extra nitrogen atom in an interstitial position near the (001) Si/SiO2 boundary (atomistic model 2), 1.3 Å into the Si from interface 1, bonded to 3 Si at charge +1, bonded to 3 Si at charge -1; DFT-r2SCAN (remark: one site in one model; a metastable level in HSE06; includes a wider rearrangement of the stack; the defect moves or rebonds away from this site; the same calculation in HSE06 missed its lab check); ε(+1/0) − E_VBM, Si: 0.55 eV; ε(0/-1) − E_VBM, Si: 0.56 eV
near-interfacial V_Si center in a Si2N2O-on-Si(001) stack, 2.1 Å into the Si from interface 2, at a site bonded to 4 Si; HISS (remark: one site in one model; the same calculation in HSE06 missed its lab check); ε(+1/0) − E_VBM, Si: 0.50 eV; ε(0/-1) − E_VBM, Si: 1.36 eV
O vacancy near the interface of Hf0.5Zr0.5O2/SiO2 on the (001) surface of Si, 1.0 Å into the amorphous SiO2 from interface 4, the lower (001) face of Si against SiO2, at a site bonded to 2 Si; HISS (remark: one site in one model; one charge is only metastable; the same calculation in HSE06 missed its lab check); ε(+1/0) − E_VBM, Si: -0.81 eV
interstitial H in the Si3N4/Si(111) interface region, 2.4 Å into the Si from interface 1, bonded to 1 Si at charge +1, bonded to 1 Si at charge -1; HISS (remark: one site in one model; one charge is only metastable; the same calculation in HSE06 missed its lab check); ε(+1/0) − E_VBM, Si: 1.91 eV; ε(+1/-1) − E_VBM, Si: 1.59 eV
P_Si–H complex near the Si(001)/Si4O5N2 interface, 3.5 Å into the Si from interface 1; HISS (remark: one site in one model; its depth differs with its charge; the same calculation in HSE06 missed its lab check); ε(+2/0) − E_VBM, Si: 0.54 eV
O vacancy with 2 N in place of 2 O beside it near the interface of Al2O3 on Si(001), 0.2 Å into the amorphous Al2O3 from interface 1, the upper (001) face of Si against Al2O3; DFT-r2SCAN (remark: one site in one model; one charge is only metastable; its rebonding leaves an atom further out short of a bond; the same calculation in HSE06 missed its lab check); ε(+2/+1) − E_VBM, Si: -0.08 eV
H interstitial near the interfaces of a HfO2/SiO2/Si(110) gate stack, 0.1 Å into the Si from interface 1, the upper (110) face of Si against SiO2, bonded to 1 O at charge +1, bonded to 1 Si at charge -1; HISS (remark: one site in one model; its depth differs with its charge; the same calculation in HSE06 missed its lab check); ε(+1/-1) − E_VBM, Si: 1.28 eV
near-interfacial V_Si center in a HfO2-on-Si(001) stack, 1.7 Å into the Si from interface 1, the upper (001) face of Si against HfO2, at a site bonded to 4 Si; TASK (remark: one site in one model; one charge is only metastable; the defect moves or rebonds away from this site; includes a wider rearrangement of the stack; the carrier is trapped on other atoms nearby; not converged with the cell's size; the same calculation in HSE06 missed its lab check); ε(0/-2) − E_VBM, Si: 1.19 eV
O vacancy near the interface of ZrO2/SiO2 on the (001) surface of Si, 0.1 Å into the amorphous ZrO2 from interface 3, the second interface of SiO2 with ZrO2, at a site bonded to 1 Si + 2 Zr; HISS (remark: one site in one model; one charge is only metastable; the same calculation in HSE06 missed its lab check); ε(+1/0) − E_VBM, Si: -0.55 eV